r²SCAN run on Cd4Zn2Se2Te3S (P1) finished: volume per atom = 28.9 Å³/atom
WC run on Sc2SeS (R-3m) finished: electronic density of states near the Fermi level (within about 0.2 eV) = 0.513 states/eV per atom, ⟨vF⟩ = 3.974 10⁵ m/s
DD-r2SCANH run on Fr6Se2IBr (P-6m2) finished: theoretical direct band gap = 3.298 eV
optB88-vdW run on In₄PAs₂Sb (I4̄) (remark: doubtful: it includes the strain energy of another functional's geometry) finished: ΔHf = -0.16 eV/atom
GGA-PBEsol run on FeNbO₄ (ferric niobate) (Pnc2) (remark: not the ground state) finished: ΔHf = -2.06 eV/atom
GGA-PBEsol run on Sr4Br7Cl (Pm) finished: bulk modulus B = 20 GPa
HSE run on LaCdGa2Al (I-4m2) (remark: without LO-TO splitting) finished: ω_max(Γ) = 244 cm^-1
GGA-PBEsol run on ZrTiAg₂Si₄ (P4mm) finished: bulk modulus B = 134 GPa
PET-MAD-S 1.6 (machine-learned potential) run on ordered Mg₀.₅Zn₀.₅Se (P3m1) finished: shear modulus (VRH average) = 21.61 GPa, Young's modulus (Voigt–Reuss–Hill average) = 57.04 GPa, elastic tensor component C11 = 83.22 GPa, elastic tensor component C12 = 38.80 GPa, elastic tensor component C13 = 33.35 GPa, elastic tensor component C33 = 96.96 GPa
GGA-PBEsol run on Ga₅AlSb₆ (P31m) finished: shear modulus (VRH average) = 30.20 GPa, Young's modulus (Voigt–Reuss–Hill average) = 75.82 GPa, elastic tensor component C11 = 96.37 GPa, elastic tensor component C12 = 34.14 GPa, elastic tensor component C13 = 23.29 GPa, elastic tensor component C33 = 110.9 GPa
LDA run on VHf2S2Se4 (C2), on the lattice of SnHf2S2Se4 finished: electronic density of states near the Fermi level (within about 0.2 eV) = 0.559 states/eV per atom, spin polarization around the Fermi energy = 88.95 %, largest single-site spin moment (m_max) = 1.175 Bohr magnetons
GGA-PBEsol run on ScNbO₄ (scandium orthoniobate) (Cmc2₁) finished: static k value = 26.0